Calculated properties

With r2SCAN, we obtain for Au2S (Pn-3m) (+2% biaxial strain in the (001) plane, other dimensions held) a strain energy per atom of 9.100 meV per atom and a mean in-plane stress σ_∥ (positive = tensile) of 2.901 GPa.
Calculations on 4H-Ag (-4.5% biaxial strain in the (0001) plane) with EAM (force field) yield a strain energy per atom of 51.60 meV per atom and a mean in-plane stress σ_∥ (positive = tensile) of -12.04 GPa.
Calculations on zinc-blende GaSb (F4̄3m) (-1.2% biaxial strain in the (001) plane) with PET-MAD-S 1.6 (machine-learned potential) yield a strain energy per atom of 1.930 meV per atom and a mean in-plane stress σ_∥ (positive = tensile) of -0.921 GPa.
Calculations on zinc-blende CdSe (-0.8% biaxial strain in the (001) plane) with vdW-DF-cx yield a strain energy per atom of 0.536 meV per atom and a mean in-plane stress σ_∥ (positive = tensile) of -0.307 GPa.
Calculations on 2H graphite (C) (-1.5% uniaxial strain along [11-20]) with GFN1-xTB (tight binding) yield a strain energy per atom of 6.461 meV per atom and a tension-positive uniaxial stress of -16.41 GPa.
Calculations on InBN2 (P-4m2) (-3% biaxial strain in the (001) plane, other dimensions held) with PBEsol yield a strain energy per atom of 28.93 meV per atom and a mean in-plane stress σ_∥ (positive = tensile) of -16.28 GPa.
Calculations on MgZnO2 (R-3m) (+1.5% biaxial strain in the (0001) plane) with PBE+D3(BJ) yield a strain energy per atom of 4.903 meV per atom and a mean in-plane stress σ_∥ (positive = tensile) of 5.273 GPa.
With Stillinger-Weber (force field), we obtain for sphalerite (SZn) (+1% uniaxial strain along [111]) a strain energy per atom of 0.390 meV per atom and a tension-positive uniaxial stress of 0.511 GPa.
With MACE-MPA-0 (machine-learned potential), we obtain for Si₃Sn (Fmm2) (-0.5% biaxial strain in the (001) plane) a strain energy per atom of 0.365 meV per atom and a mean in-plane stress σ_∥ (positive = tensile) of -0.467 GPa.
Calculations on Al₂BP₃ (P3m1) (-2.4% biaxial strain in the (0001) plane, other dimensions held) with PBEsol yield a strain energy per atom of 14.55 meV per atom and a mean in-plane stress σ_∥ (positive = tensile) of -5.819 GPa.
Calculations on tetragonal PbTiO3 (P4mm) (+2.4% biaxial strain in the (001) plane) with PBEsol yield a strain energy per atom of 6.756 meV per atom.
Calculations on B2 MgAg (Pm-3m) (+2.4% biaxial strain in the (110) plane) with PBE (remark: doubtful) yield a strain energy per atom of 7.803 meV per atom.
With MACE-MPA-0 (machine-learned potential), we obtain for AlB2-type B₂Nb (-0.5% uniaxial strain along [0001]) a strain energy per atom of 0.178 meV per atom and a tension-positive uniaxial stress of -1.193 GPa.
With CHGNet 0.3.0 (machine-learned potential), we obtain for AlB2-type B₂Sc (+0.8% biaxial strain in the (10-10) plane) a strain energy per atom of 1.269 meV per atom and a mean in-plane stress σ_∥ (positive = tensile) of 2.741 GPa.
Calculations on C₃Si₂Ti (P3m1) (+1.5% biaxial strain in the (0001) plane) with LDA yield a strain energy per atom of 7.242 meV per atom and a mean in-plane stress σ_∥ (positive = tensile) of 6.920 GPa.
Calculations on zinc-blende AlAs (F-43m) (-0.8% uniaxial strain along [001]) with PBEsol yield a strain energy per atom of 0.339 meV per atom and a tension-positive uniaxial stress of -0.559 GPa.
With PET-MAD-S 1.6 (machine-learned potential), we obtain for zinc-blende InP (-1% uniaxial strain along [111]) a strain energy per atom of 0.767 meV per atom and a tension-positive uniaxial stress of -0.984 GPa.
Calculations on tetragonal C₂La (+2% uniaxial strain along [110], other dimensions held) with MACE-MPA-0 (machine-learned potential) yield a strain energy per atom of 3.578 meV per atom and a tension-positive uniaxial stress of 3.214 GPa.
With LDA, we obtain for InNaO₂ (R3̄m) (+3.6% biaxial strain in the (0001) plane) a strain energy per atom of 26.07 meV per atom and a mean in-plane stress σ_∥ (positive = tensile) of 9.156 GPa.
With PET-OMat-S (machine-learned potential), we obtain for CSTi₂ (P6₃/mmc) (+1% biaxial strain in the (0001) plane) a strain energy per atom of 2.750 meV per atom and a mean in-plane stress σ_∥ (positive = tensile) of 3.430 GPa.
Calculations on hexagonal diamond Si (P63/mmc) (+3% biaxial strain in the (0001) plane, other dimensions held) with PBEsol yield a strain energy per atom of 25.18 meV per atom and a mean in-plane stress σ_∥ (positive = tensile) of 6.314 GPa.
With PET-OMAD-S (machine-learned potential), we obtain for layered LiO₂Rh (-3% biaxial strain in the (0001) plane, other dimensions held) a strain energy per atom of 19.66 meV per atom and a mean in-plane stress σ_∥ (positive = tensile) of -11.88 GPa.
Calculations on hcp Mg (P6₃/mmc) (+4.5% biaxial strain in the (10-10) plane) with PBE+rVV10L (remark: doubtful) yield a strain energy per atom of 12.14 meV per atom.
Calculations on Na2HgO2 (I4/mmm) (-4.5% biaxial strain in the (001) plane, other dimensions held) with PBE+D3 yield a strain energy per atom of 18.41 meV per atom and a mean in-plane stress σ_∥ (positive = tensile) of -4.788 GPa.
Calculations on wurtzite AlN (P63mc) (+0.5% biaxial strain in the (10-10) plane) with PET-MAD-S 1.6 (machine-learned potential) yield a strain energy per atom of 0.661 meV per atom and a mean in-plane stress σ_∥ (positive = tensile) of 2.004 GPa.
Calculations on rock-salt SSr (+1.2% uniaxial strain along [111]) with LDA yield a strain energy per atom of 0.655 meV per atom and a tension-positive uniaxial stress of 0.852 GPa.
Calculations on Mg₃O₄Zn (P4/mmm) (-1.6% biaxial strain in the (001) plane) with r2SCAN yield a strain energy per atom of 5.459 meV per atom and a mean in-plane stress σ_∥ (positive = tensile) of -5.821 GPa.
With GFN1-xTB (tight binding), we obtain for Ge₅Si (P3m1) (+2.25% biaxial strain in the (11-20) plane, other dimensions held) a strain energy per atom of 11.51 meV per atom and a mean in-plane stress σ_∥ (positive = tensile) of 3.181 GPa.
With PBEsol, we obtain for KSbZn (P6̄m2) (+4.5% biaxial strain in the (0001) plane, other dimensions held) a strain energy per atom of 39.02 meV per atom and a mean in-plane stress σ_∥ (positive = tensile) of 4.020 GPa.
Calculations on 3C-CSi (F4̄3m) (+1.8% shear strain between [001] and [110]) with Vashishta (force field) yield a strain energy per atom of 1.432 meV per atom and a shearing stress of 2.462 GPa.
With LDA, we obtain for cubic Na₂S (+3% biaxial strain in the (110) plane) a strain energy per atom of 8.042 meV per atom and a mean in-plane stress σ_∥ (positive = tensile) of 1.838 GPa.
With PBE, we obtain for ScGaN2 (R-3m) (+0.5% biaxial strain in the (0001) plane) a strain energy per atom of 0.786 meV per atom and a mean in-plane stress σ_∥ (positive = tensile) of 2.353 GPa.